LuAl3O6 (space group R3), +0.75% biaxial strain in the (11-20) plane by DFT (PBE) => volume per atom 10.0 Å^3/atom
AgCuSn2 (space group Pmm2) by DFT (PBEsol) => crystallographic density D_x 8.146 g/cm3, mean NN distance 2.743 Å, a 3.199 Å, unit cell dimension b 4.224 Å, unit cell dimension c 6.169 Å, average of the 12 shortest interatomic distances from the Sn site 3.158 Å
BaCa (space group Pm-3m) by DFT (PBE) => volume per atom 52.9 Å^3/atom
Ti2SiGe (space group Pmmm) by DFT (PBE) => a 3.662 Å, unit cell dimension b 3.783 Å, unit cell dimension c 4.464 Å, crystallographic density D_x 5.275 g/cm3, mean NN distance 2.633 Å, minimum distance from Ge to its nearest neighbors 2.633 Å
CsSn2Cl5 (space group I4/mcm), -1% biaxial strain in the (001) plane by DFT (PBE) => E_strain 0.670 meV/atom, mean biaxial stress (tension positive) -0.251 GPa
NiCuAl (space group P3m1), +3.6% biaxial strain in the (10-10) plane, other dimensions held by EAM (force field) => E_strain 18.20 meV/atom, mean biaxial stress (tension positive) 6.200 GPa
Hf3Zr3CN5 (space group Cm) by PET-MAD-S 1.6 (machine-learned potential) => volume per atom 11.9 Å^3/atom
Mn2Al2PbGe (space group P4mm) by MS2 (remark: doubtful: it includes the strain energy of another functional's geometry) => heat of formation 0.00 eV/atom